DFT results

| Formula | Theory | Remark | Result |
|---|---|---|---|
| the reaction AlH(CH3)2* + TiF4* → AlH(CH3)2F* + TiF3* on Al-terminated Al3Ti(110) | rev-vdW-DF2 | - | Ti–F distance in the transition state, breaking bond 2.37 Å; d(Al–F) at the transition state for the incipient bond 2.06 Å; ν‡ (magnitude of the imaginary frequency, fixed slab) 90 cm^-1; q_Bader(ads) at the TS -2.27 e; ZPE correction to E_a,fwd -0.04 eV |
| reaction TiNF* + H* → TiN* + HF* on N/Ti-terminated TiN(100) | rev-vdW-DF2 | freeing the products takes more than this barrier; a reactant or product has no intact minimum | Ti–F distance in the transition state, breaking bond 3.66 Å; d(F–H) at the transition state for the incipient bond 0.99 Å; ν‡ (magnitude of the imaginary frequency, fixed slab) 64 cm^-1; q_Bader(ads) at the TS -0.22 e; ZPE correction to E_a,fwd 0.09 eV |
| step in which adsorbed TiF4 and adsorbed SiI3 react to give adsorbed TiF3 and adsorbed SiFI3 on Si-terminated C54-TiSi2(111) | rev-vdW-DF2 | DFT didn't follow the whole path; further bonds break past the saddle | Ti–F distance in the transition state, breaking bond 2.10 Å; d(F–Si) at the transition state for the incipient bond 2.03 Å; ν‡ (magnitude of the imaginary frequency, fixed slab) 148 cm^-1; q_Bader(ads) at the TS -0.65 e; ZPE correction to E_a,fwd -0.02 eV |